{"compound": "amorphous SiO₂ after drying, with 1.4 free OH/nm² and exposed, strained Si centers", "system": "Si atom (in Cl5Si2; bonded to 2 Cl and Si, and to O of the surface) of reacted Si2Cl6 (split into Cl5Si2 (on O) and Cl (on Si)), at a coverage of 0.69/nm²", "method": "r2SCAN ΔSCF on r2SCAN+rVV10 geometries", "remark": "its lab check passed, but had no case like this; one small patch, and a learned potential made the glass; the surface is metastable, as it has a lower form; other products may be lower", "core-level Si 2p3/2 binding energy (from the vacuum level of the adsorbate-free surface, calibrated to one measured line) [eV]": 108.55, "core-level Si 2p3/2 binding-energy shift (relative to the substrate's own line) [eV]": -0.26, "initial-state part of the Si 2p3/2 shift (relative to the substrate's own line) [eV]": 0.44, "final-state (screening) part of the Si 2p3/2 shift (relative to the substrate's own line) [eV]": -0.70}
{"compound": "clean CoSi₂(111) with the surface stacking sequence Si/Co/Si", "system": "surface Si atom (bonded to 3 Co and 3 Si, and to O of the adsorbate; 0.1 Å below the adsorbate-free surface's top heavy atom) beside reacted HCOOH (split into OH (on Si) and CHO (on Co and Si)), at a coverage of 0.91/nm²", "method": "r2SCAN ΔSCF on r2SCAN+rVV10 geometries", "remark": "its lab check passed, but had no case like this; other products may be lower", "core-level Si 2p3/2 binding energy (from the Fermi level, calibrated to one measured line) [eV]": 99.72, "core-level Si 2p3/2 binding-energy shift (relative to the substrate's own line) [eV]": 0.33, "initial-state part of the Si 2p3/2 shift (relative to the substrate's own line) [eV]": 0.28, "final-state (screening) part of the Si 2p3/2 shift (relative to the substrate's own line) [eV]": 0.05}
{"compound": "bare Si(100) p(2×2) surface with tilted dimers", "system": "surface Si atom (bonded to 3 Si, and to C of the adsorbate; 0.4 Å below the adsorbate-free surface's top heavy atom) beside intact adsorbed CF3COOH, at a coverage of 0.85/nm²", "method": "PBEsol ΔSCF on r2SCAN+rVV10 geometries", "remark": "at best metastable, as a reacted form is lower", "core-level Si 2p3/2 binding energy (from the vacuum level of the adsorbate-free surface, calibrated to one measured line) [eV]": 104.47, "core-level Si 2p3/2 binding-energy shift (relative to the substrate's own line) [eV]": 0.13}
{"compound": "clean (010)-oriented NiSi surface (Pnma convention, b shorter than a and c)", "system": "surface Si atom (bonded to 4 Ni and Si, and to O of the adsorbate; level with the adsorbate-free surface's top heavy atom) beside intact adsorbed MeOH, at a coverage of 0.89/nm²", "method": "r2SCAN ΔSCF on r2SCAN+rVV10 geometries", "remark": "its lab check passed, but had no case like this; the thin slab distorts; the surface is metastable, as it has a lower form", "core-level Si 2p3/2 binding energy (from the Fermi level, calibrated to one measured line) [eV]": 100.03, "core-level Si 2p3/2 binding-energy shift (relative to the substrate's own line) [eV]": 0.46, "initial-state part of the Si 2p3/2 shift (relative to the substrate's own line) [eV]": 0.36, "final-state (screening) part of the Si 2p3/2 shift (relative to the substrate's own line) [eV]": 0.10}
{"compound": "beta-Si₃N₄ (0001) (clean surface)", "system": "surface Si atom (bonded to 3 N, and to Cl of the adsorbate; 0.2 Å below the adsorbate-free surface's top heavy atom) beside reacted AlMe2Cl (split into Al (on N), 2 × CH3 (on Si) and Cl (on Si)), at a coverage of 0.67/nm²", "method": "r2SCAN ΔSCF on r2SCAN+rVV10 geometries", "remark": "its lab check passed, but had no case like this; the surface is metastable, as it has a lower form; other products may be lower", "core-level Si 2p3/2 binding energy (from the vacuum level of the adsorbate-free surface, calibrated to one measured line) [eV]": 107.82, "core-level Si 2p3/2 binding-energy shift (relative to the substrate's own line) [eV]": 1.01, "initial-state part of the Si 2p3/2 shift (relative to the substrate's own line) [eV]": 1.00, "final-state (screening) part of the Si 2p3/2 shift (relative to the substrate's own line) [eV]": 0.01}